Within r²SCAN + T-matrix, an Al_Hf center in m-HfO2 (defect charge of +1) (remark: not checked against measurements; the defect's scattering is probably a little low; a charged defect's resonance can depend on the cell's size; the host's anharmonic force constants fit less well than usual) is found to have a lowest resonant phonon-scattering frequency (sharp or broad, from the scattering phase shifts) of 2.0 THz. Pca2₁ ZrO2 with 12.5% Ti on the cation sites (Zr28Ti4O64 SQS (one configuration), (111) film strained biaxially by 0%, collective polarization reversal with role reversal of polar and spacer layers) was studied in DFT-LDA (remark: not checked against measurements), where its switching barrier equals 38.7 meV per formula unit, its energy of the reversed state relative to the start, with the dopants left in place equals 0.6 meV per formula unit and its spontaneous polarization (half the charge switched along c) equals 57.4 μC/cm². An O atom (bonded to 4 In at 2.12 to 2.40 Å) in In2O3 (amorphous) (quenched, defect-free, sample ID 7) was studied in r²SCAN with semicore states (remark: such values missed their lab check; a learned potential made the glass), where its quadrupole coupling C_Q of ¹⁷O equals 3.40 MHz. Within B3LYP-D4/C-PCM, the SiON wet-etch step in which H2F3⁻ cleaves the Si-O bond of the model cluster Si(NH2)3-OSiH3 in water (1 M etchant, 3 more waters treated explicitly, associative channel) (remark: this method missed its lab check; probably overstates the barrier, as another protonated group would leave first) is found to have a Gibbs energy rise at 25 °C (between the two points that set ωB97M-V's barrier) of 81.7 kJ/mol. Within DD-RSH-CAM, a Cr_i center in cubic MgZn7Se8 (F-43m, no. 216) (atomically ordered alloy) (remark: a lower state may be missing; this method missed its lab check on levels) is found to have a zero phonon line (electron capture at charge +2) of 1.69 eV, a relaxation energy (electron capture at charge +2) of 0.42 eV, an emission peak if radiative (electron capture at charge +2) of 1.27 eV and an emission width at 300 K (electron capture at charge +2) of 0.36 eV. a Ga dangling bond (backed by three N) near the interface of SiO2 on the polar faces of Al0.25Ga0.75N (0.6 Å into the Al0.25Ga0.75N from interface 1, the metal face, (0001), of Al0.25Ga0.75N against SiO2, total charge 0, reaction: Ga• + H2O → Ga-OH + H) was studied in HSE (remark: one path at one site in one model; the released atom ends up bonded, not free; not checked against measurements), where its energy of the initial state relative to the neutral dangling bond alone and H2O in the gas equals -2.06 eV and its energy of the transition state relative to the neutral dangling bond alone and H2O in the gas equals -0.21 eV. the reaction Ni(Me-amd)2* + H* → Ni(Me-amd)* + HMe-amd* on Ni/Si-terminated NiSi(111) precovered with 2.6 H per nm² (1.54 nm² cell, HMe-amd: N,N'-dimethylacetamidine, Me-amd: N,N'-dimethylacetamidinate) was studied in harmonic transition-state theory on RPBE//rev-vdW-DF2 (remark: the layer rearranges into a higher form than its reference, and a lower one may exist; may be too fast, as any rise to the separated fragments isn't counted), where its log10 of the forward rate constant in s⁻¹ (200 °C, per site at unit coverages) equals 1.9, its log10 of the forward rate constant in s⁻¹ (300 °C, per site at unit coverages) equals 3.9 and its log10 of the forward rate constant in s⁻¹ (400 °C, per site at unit coverages) equals 5.3. interstitial O near the interface of monoclinic ZrO2(001) on amorphous SiO2 (3.6 Å into the monoclinic ZrO2 from interface 1, bonded to 1 O + 3 Zr at charge +2, bonded to 3 Zr at charge -2) was studied in HISS (remark: one site in one model; the defect moves or rebonds away from this site; its depth differs with its charge; the same calculation in HSE06 missed its lab check), where its transition level above valence band of monoclinic ZrO2 (+2/0) equals 2.02 eV. Within rev-vdW-DF2, solid Ag4(C10H17N2)4 (C10H17N2 has SMILES CC1(C)CC2CC(C)(C)[N-]C2=N1) (molecular crystal, space group Fddd, 2 formula units per primitive cell, an ordered model of a disordered crystal) (remark: this method missed its lab check on differences between like compounds; melting and decomposition are ignored; this method overstates metal-organics' vapor pressures, on average over tenfold; this functional's sublimation energies depend on the pseudopotentials) is found to have a log10 of the vapor pressure in Pa (25 °C) of -17.0, a log10 of the vapor pressure in Pa (275 °C) of 0.2, a log10 of the vapor pressure in Pa (325 °C) of 1.9, a log10 of the vapor pressure in Pa (375 °C) of 3.4 and a sublimation temperature at a vapor pressure of 1 Torr of 604 K. Within DD-PBE0 on HSE06 geometries, F on O's site next to Mg on Ti's site in rutile TiO2 (P42/mnm) (charge 0, spin 1/2, about C1 symmetry) (remark: this charge is never the stable one) is found to have a net spin on all the F atoms of 0.00 electrons, a net spin on all the Mg atoms of 0.00 electrons, a net spin on all the O atoms of 1.07 electrons and a net spin on all the Ti atoms of -0.06 electrons. Within r²SCAN+rVV10, monolayer MoTe2 with an adsorbed Pt_5 cluster (unreacted with the surface) (remark: this method missed its lab check) is found to have an energy of the heaped or upright form less the flat-lying form of -0.78 eV. A Ga atom (neighbours O at 1.82, 1.87 and 1.87 Å; H at 1.53 Å; nearest metal Ga at 3.13 Å; 1.53 Å from the defect) at interstitial H (charge -1; as H on metal; nearest metals Ga at 1.5 Å, In at 2.2 Å, Ga at 2.7 Å, Ga at 3.1 Å and Ga at 3.2 Å) in amorphous oxide of In and Ga in the atomic ratio 1:5 was studied in LAK on r²SCAN geometries (remark: such values missed their lab check; a learned potential made the glass; usually not the lowest form at this charge; the sign means little, as η is near 1), where its quadrupole coupling C_Q of ⁷¹Ga equals -20.2 MHz and its field-gradient asymmetry η equals 0.93.